Calculated properties

DFT (r2SCAN) run on Fe7Ni3 in C2/m, (510) surface finished: E_surf = 2.29 J m⁻²
DFT (r2SCAN) run on Co16Ge7Nb6 in Fm-3m, (311) surface finished: E_surf = 2.31 J m⁻²
DFT (r2SCAN) run on Li2O9Ti4 in P-3c1, (0001) surface finished: E_surf = 1.10 J m⁻²
DFT (r2SCAN) run on C2V5 in C2/m, (15-2) surface finished: E_surf = 3.09 J m⁻²
DFT (r2SCAN) run on InMg2N4Sb in Pmn21, (110) surface finished: E_surf = 1.42 J m⁻²
DFT (r2SCAN) run on BGe3Ta5 in P63/mcm, (21-30) surface finished: E_surf = 2.08 J m⁻²
r2SCAN+rVV10 run on CaIn in I4/mmm, (110) surface finished: E_surf = 0.83 J m⁻²
r2SCAN+rVV10 run on ordered CaTe0.75S0.25 in R3m, (11-23) surface finished: E_surf = 0.46 J m⁻²
DFT (r2SCAN) run on Li4Sn in R-3m, (0001) surface finished: E_surf = 0.52 J m⁻²
r2SCAN+rVV10 run on BaIn4Se7 in Pmn21, (101) surface finished: E_surf = 0.53 J m⁻²
DFT (r2SCAN) run on Ni5Si in Cmmm, (131) surface finished: E_surf = 2.05 J m⁻²
r2SCAN+rVV10 run on N4PtSr8 in R-3m, (01-15) surface finished: E_surf = 0.66 J m⁻²
r2SCAN+rVV10 run on Pd7Te in Fm-3m, (111) surface finished: E_surf = 1.48 J m⁻²
DFT (r2SCAN) run on SrPtSn3 in I4mm, (213) surface finished: E_surf = 0.67 J m⁻²
DFT (r2SCAN) run on As8K5Li3O40Ti8 in P1, (012) surface (remark: may be polar) finished: E_surf = 0.84 J m⁻²
r2SCAN+rVV10 run on AlC2Nb3 in P63/mmc, (20-21) surface finished: E_surf = 2.61 J m⁻²